Calculations on IrPSeS3 (C2/m, monoclinic) with r2SCAN+rVV10 yield a hole effective mass along b of 0.62 m_0, a hole band mass in a direction inclined at 8° to [100] of 1.5 m_0 and a hole effective mass at 8 degrees from the direction perpendicular to the ab plane of 4.5 m_0.
Calculations on SnUCl6 (P-31c, trigonal) with hybrid DFT (HSE06) yield a maximum absolute site-projected moment within U spheres of 1.88 Bohr magnetons.
With r2SCAN+rVV10 shifted to the HSE06 gap, we obtain for Tl4SnTe3 (I4/mcm) a n(E ⊥ c) at 589 nm of 5.86 and an index of refraction along c at a wavelength of 589 nm of 5.40.
Calculations on Ta2Y5O12 (C2/m, monoclinic) with DFT (r2SCAN) yield a stiffness matrix element C11 of 286 GPa, a stiffness matrix element C12 of 101 GPa, a stiffness matrix element C13 of 120 GPa, a stiffness matrix element C22 of 299 GPa, a stiffness matrix element C23 of 97.6 GPa and a stiffness matrix element C33 of 260 GPa.
Calculations on Rb2KPdO2 (Pnnm) with r2SCAN+rVV10 shifted to the HSE06 gap yield a calculated onset–gap separation (E_onset − E_gap) of 0.06 eV, a direct-transition absorption onset at α = 10 × 10⁴ cm⁻¹ of 1.93 eV, a coefficient of direct absorption for 589 nm light of 0.00 per μm and an ideal solar cell efficiency for a 0.5 μm thick absorber with direct absorption only of 10.2 %.
Calculations on Ti2EuCaN4 (Pmm2, orthorhombic) with hybrid DFT (HSE06) yield a calculated VBM–CBM gap of 0.08 eV.
Calculations on FeHf3 (Immm, orthorhombic) with DFT (r2SCAN) yield a size of the spin moment per iron atom with spin-orbit interaction included of 1.32 Bohr magnetons.
Calculations on AuNa2H5 (I4mm, tetragonal) with r2SCAN shifted to the HSE06 gap yield a n(E ⊥ c) at 589 nm of 2.05 and an index of refraction along c at a wavelength of 589 nm of 2.31.
With r2SCAN+rVV10, we obtain for CsRb2BAs2 (C2/c) a heat of formation of -0.52 eV/atom.
With DFT (r2SCAN), we obtain for PdGe2 (Cmce, orthorhombic) a heat of formation of -0.14 eV/atom.
Calculations on RhYCaGe2 (C2/m, monoclinic) with DFT (r2SCAN) yield a resistivity × MFP, worst axis of 63.5 ×10⁻¹⁶ Ω m².
Calculations on Au2Na4SbP (Amm2, orthorhombic) with r2SCAN shifted to the HSE06 gap yield a calculated onset–gap separation (E_onset − E_gap) of 0.32 eV, a direct-transition absorption onset at α = 10 × 10⁴ cm⁻¹ of 1.26 eV and an ideal solar cell efficiency for a 0.5 μm thick absorber with direct absorption only of 20.7 %.
With DFT (r2SCAN), we obtain for Ti3GeC (Cmcm, orthorhombic) a resistivity × MFP, worst axis of 23.7 ×10⁻¹⁶ Ω m².
With DFT (r2SCAN), we obtain for RhMg4 (Pbam, orthorhombic) an intensity reflection coefficient at 450 nm of 58 %, an intensity reflection coefficient at 550 nm of 62 %, an intensity reflection coefficient at 633 nm of 61 % and an intensity reflection coefficient at 650 nm of 61 %.
Calculations on IrScGe (P-62m, hexagonal) with DFT (r2SCAN) yield a N(E_F) of 0.28 per eV per atom.
Calculations on Ba2FeNi2N2 (Cmce) with DFT (r2SCAN) yield a minimum Ni–N interatomic distance of 1.79 Å, a minimum Fe–N interatomic distance of 1.87 Å and a minimum Ba–N interatomic distance of 2.87 Å.
Calculations on Zn2MgBaSi2 (P-3m1, trigonal) with DFT (r2SCAN) yield an electric field gradient V_zz at Ba of -4.53 ×10²¹ V/m², an asymmetry parameter of the electric field gradient at Ba of 0.00, an abs(C_Q) for Ba of 25.9 MHz, a maximum barium nuclear quadrupole resonance (NQR) frequency of 12.9 MHz, an electric field gradient V_zz at Mg of 0.08 ×10²¹ V/m² and an asymmetry parameter of the electric field gradient at Mg of 0.00.
Calculations on EuLiFr2At6 (Fm-3m, cubic) with r2SCAN+rVV10 yield an average net Bader charge per Fr atom of 0.84 e, an average net Bader charge per Li atom of 0.90 e, an average net Bader charge per Eu atom of 1.58 e and an average net Bader charge per At atom of -0.69 e.
With DFT (r2SCAN), we obtain for Mg2Sc6CS (Fm-3m, cubic) a volume-specific absorption cross-section σ_abs/V of a small sphere in H₂O (400–700 nm) of 19 μm²/μm³ and a volume-specific absorption cross-section σ_abs/V of a small sphere in H₂O (700–1350 nm) of 5.6 μm²/μm³.
With DFT (r2SCAN), we obtain for SnSc2As (Cmcm, orthorhombic) an intraband plasma frequency of 2.87 eV, a root mean square (RMS) electron velocity on the Fermi surface of 4.29 ×10⁵ m/s, a λ × ρ_0 of 27.6 ×10⁻¹⁶ Ω m², a min. plasma freq. of 2.31 eV, a plasma frequency along the direction where it is highest of 3.67 eV and a ρλ product along the best axis of 16.8 ×10⁻¹⁶ Ω m².
With r2SCAN+rVV10 shifted to the HSE06 gap, we obtain for In2TeSe4 (I4/m) a n(E ⊥ c) at 589 nm of 4.04 and an index of refraction along c at a wavelength of 589 nm of 2.97.
Calculations on Cr2PdAg2S6 (C2/m, monoclinic) with DFT (r2SCAN) yield an electric field gradient V_zz at Ag of -20.2 ×10²¹ V/m², an asymmetry parameter of the electric field gradient at Ag of 0.07, an electric field gradient V_zz at Cr of 1.98 ×10²¹ V/m², an asymmetry parameter of the electric field gradient at Cr of 0.02, an abs(C_Q) for Cr of 7.19 MHz and a maximum chromium nuclear quadrupole resonance (NQR) frequency of 3.60 MHz.
With r2SCAN+rVV10, we obtain for C5H5O4Cl (P-1, triclinic) an average electron effective mass of 15.00 m_0.
With GW (G0W0 from r2SCAN), we obtain for hafnon (HfSiO4) a calculated smallest valence-to-conduction band separation at the same k-point of 8.59 eV, a quasiparticle renormalization factor Z at the VBM of 0.79, a Z_CBM of 0.83, a calculated E_g^SOC of 8.21 eV and a calculated direct band gap with SOC of 8.59 eV. Experiment gives HfSiO4 (amorphous) a band gap of 6.0 eV.
Calculations on Eu3B2O6 (C2/c, monoclinic) with DFT (r2SCAN) yield a G of 34.5 GPa, a Young's modulus E of 91.4 GPa, a transverse contraction ratio of 0.32, a D_calc of 6.43 g cm⁻³, a B of 75.1 GPa and a universal anisotropy of 0.96. Measurements on Eu3B2O6 (rhombohedral, R-3c) find a density of 6.31 g/cm³ (single crystal).
With r2SCAN+rVV10, we obtain for Bi3In2La (Cmmm, orthorhombic) a 5d-projected local density of states at the Fermi level per eV per lanthanum atom of 0.48, a 4f-projected local density of states at the Fermi level per eV per lanthanum atom of 0.11, a 5s-projected local density of states at the Fermi level per eV per indium atom of 0.065, a 5p-projected local density of states at the Fermi level per eV per indium atom of 0.17, a 6s-projected local density of states at the Fermi level per eV per bismuth atom of 0.027 and a 6p-projected local density of states at the Fermi level per eV per bismuth atom of 0.35.
Calculations on Na4OBr2 (I4/mmm, tetragonal) with DFT (r2SCAN) yield a hydrostatic pressure coefficient of the energy gap of 88.8 meV/GPa, a calculated slope of E_g versus the natural logarithm of volume of -2.52 eV, a calculated direct-gap volume deformation potential a_V of -2.52 eV and a B of 28.4 GPa.
With DFT (r2SCAN), we obtain for Fe2RhGe (F-43m) a 3d-projected local density of states at the Fermi level per eV per iron atom of 0.60, a 4d-projected local density of states at the Fermi level per eV per rhodium atom of 0.56, a 4s-projected local density of states at the Fermi level per eV per germanium atom of 0.030 and a 4p-projected local density of states at the Fermi level per eV per germanium atom of 0.23.
With r2SCAN+rVV10, we obtain for La8Ir3AuTe4 (R-3m) a heat of formation of -1.30 eV/atom.
With DFT (r2SCAN), we obtain for LiSr2AlC4N8 (C2/c, monoclinic) (remark: elastically unstable) a stiffness matrix element C44 of 1.3 GPa, a stiffness matrix element C55 of 24.9 GPa, a stiffness matrix element C66 of 1.6 GPa, a stiffness matrix element C15 of 3.2 GPa, a stiffness matrix element C25 of 9.3 GPa and a stiffness matrix element C35 of 4.8 GPa.
With r2SCAN+rVV10, we obtain for Sb3As (Pmm2, orthorhombic) an average net Bader charge per Sb atom of 0.13 e and an average net Bader charge per As atom of -0.39 e.
With DFT (r2SCAN), we obtain for Ir3Nb2Mg (P4/mmm, tetragonal) an ε_1 at 633 nm of 7.1 and an ε″(633 nm) of 26.